{"compound": "LuPtSn", "space_group": "P-62m", "method": "PBEsol", "G-modulus [GPa]": 58, "E [GPa]": 152}
{"compound": "FeLiO4Si(010)", "space_group": "Pnma", "method": "r2SCAN", "specific surface energy [J/m^2]": 0.93}
{"compound": "AsSeCl", "space_group": "P21/c", "method": "evGW0", "calculated E_gap [eV]": 3.08}
{"compound": "Lu6Zr21C26", "space_group": "R-3m", "method": "r2SCAN", "magnetization M [μB/atom]": 0.02}
{"compound": "Pd2Ta(001)", "space_group": "Immm", "method": "r2SCAN", "work function Φ [eV]": 4.76}
{"compound": "RbMgBi", "space_group": "P4/nmm", "method": "HSE06", "calculated E_gap [eV]": 0.87}
{"compound": "Nb2S6Si", "space_group": "P-3m1", "method": "r2SCAN+rVV10", "magnetization M [μB/atom]": 0.00}
{"compound": "Li2NbNi5Sb2", "space_group": "I4/mmm", "method": "r2SCAN", "G-modulus [GPa]": 27, "E [GPa]": 71}